Q: What does MS2 give for tetragonal KMgAs (P4/nmm) (biaxial ε_∥ = +1.5%, (100) plane)?
A: The computed bandgap energy is 1.48 eV.

Task: estimate the LDA result for MgLa2O4 (I4/mmm) (+2.4% uniaxial strain along [110], other dimensions held).
Answer: computed bandgap energy 2.39 eV